| formula | system | theory | remark | result |
|---|---|---|---|---|
| 2×1-reconstructed clean Si(001) surface at +1.5% biaxial in-plane strain | reaction SiH2Cl2(g) → SiHCl2* + H* (dissociative adsorption) at the two atoms of one dimer (bare Si and bare Si), surface cell area 2.44 nm² | transition-state theory on rev-vdW-DF2//r²SCAN+rVV10 | r2SCAN+rVV10 missed its lab check on barriers | log10 k<sub>ads</sub>→TS (k in s⁻¹) at 800 °C 10.4; log10 k<sub>ads</sub>→TS (k in s⁻¹) at 1000 °C 10.6 |
| bare Ge(100), with buckled dimers (p(2×2)) | reaction ZnEt* → Zn* + Et* (further dissociation; following ZnEt2 → ZnEt* + Et*; the grafted Zn is bonded to one Ge of the surface), 1.28 nm² cell | transition-state theory on HSE06-D3(BJ)//r²SCAN+rVV10 | not checked against measurements | log10 k (k in s⁻¹) at 100 °C 5.6; log10 k (k in s⁻¹) at 200 °C 7.0; log10 k (k in s⁻¹) at 300 °C 7.9; log10 k (k in s⁻¹) at 400 °C 8.5 |
| α-cristobalite SiO<sub>2</sub>(101) with single silanols (one OH per surface Si) at 4.9 per nm² | reaction O-H* + Ni(dmap)2 → O-Ni(dmap)* + Hdmap (first ligand exchange; dmap = 1-dimethylamino-2-propoxo), surface cell area 1.63 nm² | transition-state theory on ωB97M-V//r²SCAN+rVV10 | r2SCAN+rVV10 missed its lab check on barriers; a lower path may exist; a spin crossing wasn't calculated; the products lie above the transition state | log10 k<sub>ads</sub>→TS (k in s⁻¹) at 100 °C 11.3; log10 k<sub>ads</sub>→TS (k in s⁻¹) at 200 °C 11.7; log10 k<sub>ads</sub>→TS (k in s⁻¹) at 300 °C 11.9; log10 k<sub>ads</sub>→TS (k in s⁻¹) at 400 °C 12.1 |
| hydroxylated α-Al2O3(0001), with 15.3 bridging OH per nm² | reaction O-H* + SiI4 → O-SiI3* + HI (first ligand exchange), 1.37 nm² cell | transition-state theory on rev-vdW-DF2//r²SCAN+rVV10 | r2SCAN+rVV10 missed its lab check on barriers | log10 surface reaction rate constant (s⁻¹, from the adsorbed state, 300 °C) 2.6; log10 surface reaction rate constant (s⁻¹, from the adsorbed state, 400 °C) 4.1 |
| (0001) face of β-Si<sub>3</sub>N<sub>4</sub> bearing 6.0 NH<sub>2</sub> and 6.0 NH per 100 Å² | reaction N-H* + Al(OMe)3 → N-Al(OMe)2* + MeOH (first ligand exchange), 1.50 nm² surface cell | transition-state theory on rev-vdW-DF2//r²SCAN+rVV10 | r2SCAN+rVV10 missed its lab check on barriers; a higher saddle may lie on the way; a lower path may exist | log10 surface reaction rate constant (s⁻¹, from the adsorbed state, 100 °C) -7.3; log10 surface reaction rate constant (s⁻¹, from the adsorbed state, 200 °C) -3.4; log10 surface reaction rate constant (s⁻¹, from the adsorbed state, 300 °C) -0.9; log10 surface reaction rate constant (s⁻¹, from the adsorbed state, 400 °C) 0.9 |
| hydroxylated hexagonal La<sub>2</sub>O<sub>3</sub>(0001) at a coverage of 10.0 OH per nm² | reaction O-H* + La(iPrCp)3 → O-La(iPrCp)2* + iPrCpH (first ligand exchange), surface cell area 1.20 nm² | transition-state theory on ωB97M-V//r²SCAN+rVV10 | r2SCAN+rVV10 missed its lab check on barriers; a higher saddle may lie on the way; crowded by its periodic images; the products lie above the transition state | log10 k<sub>ads</sub>→TS (k in s⁻¹) at 100 °C 0.9; log10 k<sub>ads</sub>→TS (k in s⁻¹) at 200 °C 3.4; log10 k<sub>ads</sub>→TS (k in s⁻¹) at 300 °C 5.0; log10 k<sub>ads</sub>→TS (k in s⁻¹) at 400 °C 6.1 |